DFT results

compound & space group & case & functional & remark & result \\
\hline
tetragonal SrTiO3 & I4/mcm & Al on Ti's site, charge 0, spin 1/2, about C1 symmetry, nucleus: Ti with 6 O at 1.82 to 2.16 Å, 2.16 Å from the atom with the most spin & r2SCAN on HSE06 geometries & this charge is never the stable one; some of the distortion may be the host's own & net unpaired spin inside the atomic Voronoi polyhedron -0.019 electrons \\
an N vacancy near the interface of Si3N4 on Si(001) & - & 2.1 Å into the amorphous Si3N4 from interface 1, at a site bonded to 3 Si & DFT-HSE06 & one site in one model & net spin moment, q = +1 0.00 μ_B; shortest Si-Si distance across the vacancy in charge state +1 2.50 Å \\
initially bare anatase TiO2(101), after adsorbing 3.4 HBr per nm² & - & 1.16 nm² cell & r2SCAN+rVV10 & from a provisional projection & mean H-O ICOHP for added H bonded to 1 O -9.16 eV; ⟨ICOBI⟩(H–O), added H, CN_O = 1 0.75 \\
amorphous Si$_{3}$N$_{4}$ surface with 4.3 NH$_{2}$ nm⁻² and 4.3 NH nm⁻² & - & reaction N-[C2H6ClSi]* + Hf(NMe2)4 → N-Hf(NMe2)3* + [C2H6ClSi]NMe2 (Hf(NMe2)4 = tetrakis(dimethylamido)hafnium) at a full inhibitor layer of dichlorodimethylsilane (bound by SiMe2Cl2 + H* → SiC2H6Cl* + HCl; 2.6 per nm²), less one molecule per cell,, 1.16 nm² supercell & optB88-vdW//r2SCAN+rVV10 & not checked against measurements; a higher saddle may lie on the way; an unconfirmed saddle; its edge-sharing tetrahedra may be unusually reactive; one patch of a glass that a learned potential made; the slab has a lower form & transition-state energy referenced to the reactants at infinite separation 1.91 eV; surface reaction barrier starting from the adsorbed state 3.05 eV \\